Calculations on TiSi2(s) growth from the gas-phase reactants TiF4 + 3 Si2H6 with SiF4, 3 H2 and 3 SiH4 as gaseous by-products with r²SCAN+rVV10//rev-vdW-DF2 (remark: this method missed its lab check, putting depositions too far uphill) yield an electronic reaction energy ΔEr of -2.00 eV, a Gibbs free energy of reaction at 200 °C and 1 bar partial pressure of each gas of -3.27 eV, a Gibbs free energy of reaction at 300 °C and 1 bar partial pressure of each gas of -3.51 eV and a Gibbs free energy of reaction at 400 °C and 1 bar partial pressure of each gas of -3.74 eV.

With RPBE//rev-vdW-DF2, we obtain for the reaction 2 Ni(CH2CHCH2)Cp(g) + 2 SiHCl3(g) → Ni2Si(s) + 2 CpH(g) + SiCl2(g) + 3 C2H2(g) + 4 HCl(g) (remark: this method missed its lab check, putting depositions too far uphill) an electronic reaction energy ΔEr of 7.99 eV, a Gibbs free energy of reaction at 200 °C and 1 bar partial pressure of each gas of 3.14 eV, a Gibbs free energy of reaction at 300 °C and 1 bar partial pressure of each gas of 2.24 eV and a Gibbs free energy of reaction at 400 °C and 1 bar partial pressure of each gas of 1.34 eV.

With r²SCAN+rVV10//rev-vdW-DF2, we obtain for the reaction Cu(hfac)(vtms)(g) + 2 Al(C2H5)3(g) → CuAl(s) + Al(C2H5)2(hfac)(g) + vtms(g) + 2 C2H4(g) + 2 C2H6(g) (hfac: hexafluoroacetylacetonate, vtms: vinyltrimethylsilane, SiC5H12) (remark: this method missed its lab check, putting depositions too far uphill) an electronic reaction energy ΔEr of -2.23 eV, a Gibbs free energy of reaction at 200 °C and 1 bar partial pressure of each gas of -4.09 eV, a Gibbs free energy of reaction at 300 °C and 1 bar partial pressure of each gas of -4.46 eV and a Gibbs free energy of reaction at 400 °C and 1 bar partial pressure of each gas of -4.81 eV.

Calculations on the reaction Co(tmeda)Cl2(g) + 2/7 O2(g) → Co(s) + 6/7 tmeda(g) + 2/7 HCN(g) + 4/7 CO(g) + 2 HCl(g) (tmeda: tetramethylethylenediamine) with rev-vdW-DF2 (remark: this method missed its lab check, putting depositions too far uphill) yield an electronic reaction energy ΔEr of 0.88 eV, a Gibbs free energy of reaction at 200 °C and 1 bar partial pressure of each gas of -1.12 eV, a Gibbs free energy of reaction at 300 °C and 1 bar partial pressure of each gas of -1.46 eV and a Gibbs free energy of reaction at 400 °C and 1 bar partial pressure of each gas of -1.81 eV.

With rev-vdW-DF2, we obtain for the reaction Ni(tmeda)Cl2(g) + 3 SiH3N(CH3)2(g) → NiSi2(s) + tmeda(g) + 3 CH3NCH2(g) + SiCl2(g) + 6 H2(g) (tmeda: tetramethylethylenediamine) (remark: this method missed its lab check, putting depositions too far uphill) an electronic reaction energy ΔEr of 3.47 eV, a Gibbs free energy of reaction at 200 °C and 1 bar partial pressure of each gas of -1.79 eV, a Gibbs free energy of reaction at 300 °C and 1 bar partial pressure of each gas of -2.70 eV and a Gibbs free energy of reaction at 400 °C and 1 bar partial pressure of each gas of -3.63 eV.

Calculations on the reaction 19/13 ZrAl3(s) + ZrCpCl3(g) → 11/13 Al4C3(s) + 32/13 ZrC(s) + 1/2 [AlCl3]2(g) + 5/2 H2(g) with r²SCAN+rVV10//rev-vdW-DF2 (remark: this method missed its lab check, putting depositions too far uphill) yield an electronic reaction energy ΔEr of -2.13 eV, a Gibbs free energy of reaction at 200 °C and 1 bar partial pressure of each gas of -3.59 eV, a Gibbs free energy of reaction at 300 °C and 1 bar partial pressure of each gas of -3.76 eV and a Gibbs free energy of reaction at 400 °C and 1 bar partial pressure of each gas of -3.94 eV.

Calculations on Ir(CH2CHCH2)(CO)3(g) + 9 H2O(g) → Ir(s) + 6 CO2(g) + (23/2) H2(g) with RPBE//rev-vdW-DF2 (remark: this method missed its lab check, putting depositions too far uphill) yield an electronic reaction energy ΔEr of 2.19 eV, a Gibbs free energy of reaction at 200 °C and 1 bar partial pressure of each gas of -3.33 eV, a Gibbs free energy of reaction at 300 °C and 1 bar partial pressure of each gas of -4.06 eV and a Gibbs free energy of reaction at 400 °C and 1 bar partial pressure of each gas of -4.83 eV.

Calculations on the reaction 1/3 [CuCl]3(g) + 1/2 CH3CH2OH(g) → Cu(s) + 1/2 CH3CHO(g) + HCl(g) with rev-vdW-DF2 (remark: this method missed its lab check, putting depositions too far uphill) yield an electronic reaction energy ΔEr of 0.21 eV, a Gibbs free energy of reaction at 200 °C and 1 bar partial pressure of each gas of -0.31 eV, a Gibbs free energy of reaction at 300 °C and 1 bar partial pressure of each gas of -0.39 eV and a Gibbs free energy of reaction at 400 °C and 1 bar partial pressure of each gas of -0.48 eV.

Calculations on the reaction 19 Mo2N(s) + MoH2Cp2(g) → 10 Mo2C(s) + 19 MoN(s) + 6 H2(g) with optB88-vdW//rev-vdW-DF2 (remark: this method missed its lab check, putting depositions too far uphill) yield an electronic reaction energy ΔEr of -7.01 eV, a Gibbs free energy of reaction at 200 °C and 1 bar partial pressure of each gas of -9.84 eV, a Gibbs free energy of reaction at 300 °C and 1 bar partial pressure of each gas of -10.17 eV and a Gibbs free energy of reaction at 400 °C and 1 bar partial pressure of each gas of -10.50 eV.

Calculations on the reaction 2 HfSi(s) + Si2H6(g) → 2 HfSi2(s) + 3 H2(g) with rev-vdW-DF2 (remark: not checked against measurements) yield an electronic reaction energy ΔEr of -0.71 eV, a Gibbs free energy of reaction at 200 °C and 1 bar partial pressure of each gas of -1.73 eV, a Gibbs free energy of reaction at 300 °C and 1 bar partial pressure of each gas of -1.91 eV and a Gibbs free energy of reaction at 400 °C and 1 bar partial pressure of each gas of -2.10 eV.

With r²SCAN+rVV10//rev-vdW-DF2, we obtain for the reaction Ru(acac)2(CO)2(g) + Al(CH3)3(g) → RuAl(s) + 9/4 CHCCCH(g) + 6 CO(g) + 37/4 H2(g) (acac: acetylacetonate) (remark: this method missed its lab check, putting depositions too far uphill) an electronic reaction energy ΔEr of 20.54 eV, a Gibbs free energy of reaction at 200 °C and 1 bar partial pressure of each gas of 8.01 eV, a Gibbs free energy of reaction at 300 °C and 1 bar partial pressure of each gas of 5.90 eV and a Gibbs free energy of reaction at 400 °C and 1 bar partial pressure of each gas of 3.76 eV.

With r²SCAN+rVV10//rev-vdW-DF2, we obtain for the reaction Sc(Me-amd)Cp2(g) + 3 AlH3(N(CH3)3)(g) → Al3Sc(s) + 30/11 CpH(g) + 24/11 N(CH3)3(g) + 31/11 HCN(g) + 89/11 H2(g) (Me-amd: N,N'-dimethylacetamidinate) (remark: this method missed its lab check, putting depositions too far uphill) an electronic reaction energy ΔEr of 9.96 eV, a Gibbs free energy of reaction at 200 °C and 1 bar partial pressure of each gas of 1.25 eV, a Gibbs free energy of reaction at 300 °C and 1 bar partial pressure of each gas of -0.30 eV and a Gibbs free energy of reaction at 400 °C and 1 bar partial pressure of each gas of -1.85 eV.

Calculations on the reaction 2 Ni(iPr-amd)2(g) + 7 AlI3(g) + 13/2 H2(g) → Ni2Al3(s) + 4 Al(iPr-amd)I2(g) + 13 HI(g) (iPr-amd: N,N'-diisopropylacetamidinate) with r²SCAN+rVV10//rev-vdW-DF2 (remark: this method missed its lab check, putting depositions too far uphill) yield an electronic reaction energy ΔEr of -1.05 eV, a Gibbs free energy of reaction at 200 °C and 1 bar partial pressure of each gas of -2.20 eV, a Gibbs free energy of reaction at 300 °C and 1 bar partial pressure of each gas of -2.40 eV and a Gibbs free energy of reaction at 400 °C and 1 bar partial pressure of each gas of -2.60 eV.

Calculations on the reaction NiCp2(g) + 5 N2H4(g) → Ni(s) + 10 HCN(g) + 10 H2(g) with r²SCAN+rVV10//rev-vdW-DF2 (remark: this method missed its lab check, putting depositions too far uphill) yield an electronic reaction energy ΔEr of 11.55 eV, a Gibbs free energy of reaction at 200 °C and 1 bar partial pressure of each gas of -0.69 eV, a Gibbs free energy of reaction at 300 °C and 1 bar partial pressure of each gas of -2.65 eV and a Gibbs free energy of reaction at 400 °C and 1 bar partial pressure of each gas of -4.65 eV.

Calculations on the reaction ScCp3(g) + 1/2 Si2H6(g) → ScSi(s) + 3 CpH(g) with optB88-vdW//rev-vdW-DF2 (remark: this method missed its lab check, putting depositions too far uphill) yield an electronic reaction energy ΔEr of 1.53 eV, a Gibbs free energy of reaction at 200 °C and 1 bar partial pressure of each gas of 0.47 eV, a Gibbs free energy of reaction at 300 °C and 1 bar partial pressure of each gas of 0.24 eV and a Gibbs free energy of reaction at 400 °C and 1 bar partial pressure of each gas of 0.01 eV.

Calculations on the reaction MoBr4(g) + NH3(g) → MoN(s) + 2 Br2(g) + 3/2 H2(g) with optB88-vdW//rev-vdW-DF2 (remark: this method missed its lab check, putting depositions too far uphill) yield an electronic reaction energy ΔEr of 2.43 eV, a Gibbs free energy of reaction at 200 °C and 1 bar partial pressure of each gas of 1.53 eV, a Gibbs free energy of reaction at 300 °C and 1 bar partial pressure of each gas of 1.41 eV and a Gibbs free energy of reaction at 400 °C and 1 bar partial pressure of each gas of 1.29 eV.